First-principles data

1. cubic SrCo7F16 (space group Fm-3m, cubic): r²SCAN+U heat of formation -2.52 eV/atom
2. tetragonal Ta5WAs2 (space group P4/mmm, tetragonal), no spin: r2SCAN heat of formation -0.14 eV/atom
3. Zr5H4S2 (space group I4/mmm): r2SCAN heat of formation -0.97 eV/atom
4. Hf32CuC28S8 (space group P3m1): r2SCAN heat of formation -1.18 eV/atom
5. trigonal Ti11Ta7Sn9C12 (space group P31m, trigonal): r2SCAN heat of formation -0.71 eV/atom
6. orthorhombic CaBiZnVO6 (space group Pnma, orthorhombic): r2SCAN heat of formation -2.31 eV/atom
7. triclinic Cd15Ga16SnO16N16 (space group P1, triclinic): HSE06 heat of formation -0.78 eV/atom
8. cubic Ba3Rh4Zn4 (space group I-43m, cubic): r2SCAN heat of formation -0.42 eV/atom